First-principles data

Within rev-vdW-DF2, α-VIr (space group Cmmm) is found to have a DOS near EF (about ±0.2 eV) of 0.601 states/eV per atom and a ⟨vF⟩ of 2.984 10⁵ m/s.
Within HSE06, MnIrCo4 (space group F-43m) is found to have a volume per atom of 12.4 Å³ per atom.
Within PET-MAD-S 1.6 (machine-learned potential), CaAlIn5 (space group P4/mmm) is found to have an E_f of -0.17 eV atom⁻¹.
In3Ga5P2As6 (space group R3m) (under +3.6% shear between [1-100] and [0001]) was studied in PBEsol, where its strain energy per atom equals 2.927 meV/atom and its shear stress τ equals 1.074 GPa.
LaScSi (space group I4/mmm) was studied in PBEsol, where its volume per atom equals 24.3 Å³ per atom.
Within PET-MAD-S 1.6 (machine-learned potential), La2Zn2AsSbO2 (space group P4mm) is found to have an elastic constant C44 of 24.26 GPa, a Poisson's ratio (Voigt–Reuss–Hill average) of 0.303, a polycrystalline longitudinal sound velocity of 3.990 km/s, a speed of sound (shear waves, polycrystal) of 2.122 km/s and a Debye temperature (elastic) of 259.2 K.
Within PBEsol, TiTa7 (space group P4/mmm) is found to have a lowest optical phonon frequency at Γ (imaginary shown as negative) of 80.72 1/cm.
Within r2SCAN+SOC, SrLiSF (space group P4/nmm) is found to have a conduction-band effective mass of 0.56 m0.
MoPd6Zn (space group P4/mmm) was studied in HSE06, where its elastic constant C33 equals 256.8 GPa, its elastic constant C44 equals 102.9 GPa, its Poisson's ratio (Voigt–Reuss–Hill average) equals 0.303, its polycrystalline longitudinal sound velocity equals 5.160 km/s, its speed of sound (shear waves, polycrystal) equals 2.745 km/s and its Debye temperature (elastic) equals 373.1 K.
Within HSE06, MoO3 (space group P4/ncc) is found to have a maximum zone-centre phonon frequency ω_max of the modelled cell of 1076 1/cm.
YZrO2 (space group P4/mmm) was studied in OFR2, where its E_f equals -2.64 eV atom⁻¹.
Within PBEsol, Ti2Se (space group P4/nmm) is found to have an out-of-plane (c-axis) ρλ product of 66.70 10⁻¹⁶ Ω m².
In2Al2PBi3 (space group R3m) was studied in GAM, where its DOS near EF (about ±0.2 eV) equals 0.149 states/eV per atom.
Within evGW0@r2SCAN, NaLiCdO2 (space group C2/m) (ε_biax = +2.25% in the (001) plane) is found to have a calculated minimum vertical band gap of 2.693 eV.
B2Ga2Al3P7 (space group R3m) was studied in r²SCAN (remark: without LO-TO splitting), where its highest phonon wavenumber at q = 0 (without LO–TO splitting) equals 715 1/cm.
Within PET-MAD-S 1.6 (machine-learned potential), CaZrP (space group P4/nmm) is found to have a GH of 48.98 GPa, a VRH-averaged elastic modulus E of 121.4 GPa, an elastic constant C11 of 130.5 GPa, an elastic constant C12 of 67.95 GPa, an elastic constant C13 of 40.81 GPa and an elastic constant C33 of 138.6 GPa.
Bi3AlSe6 (space group R3m) was studied in rVV10, where its volume per atom equals 28.0 Å³ per atom.
Within r²SCAN, ZrTi5C6 (space group P-3m1) is found to have a volume per atom of 10.6 Å³ per atom.
Within r²SCAN, Y2InSbO7 (space group Ama2) is found to have a static k value of 17.3.
Sn2Si3C4Ge (space group P3m1) (+1% uniaxial strain along [11-20]) was studied in OFR2, where its DOS near EF (about ±0.2 eV) equals 0.095 states/eV per atom.
Sr3Ga3Ge2SbO14 (space group P321) was studied in HSE06, where its E_f equals -2.24 eV atom⁻¹.
Within HLE17, Mg2V2IBr7 (space group Cm) (remark: not the ground state) is found to have a largest local magnetic moment (spin contribution) of 2.823 Bohr magnetons.
TiCuIn (space group P63/mmc) was studied in LDA, where its DOS near EF (about ±0.2 eV) equals 0.877 states/eV per atom.
TaCoPtZn (space group I-4m2) was studied in r²SCAN, where its E_f equals -0.39 eV atom⁻¹.